Simulation summary

DFT-LDA gives In2GaPAs2 (#44) a formation energy per atom of -0.25 eV per atom.

DFT (PBEsol) gives PbZnTe2 (#140) a formation energy per atom of 0.08 eV per atom.

DFT (PBE) predicts that AgCu2In (#216) has a formation energy per atom of 0.07 eV per atom.

DFT (PBEsol) gives CoCu (Cm) a formation energy per atom of 0.14 eV per atom.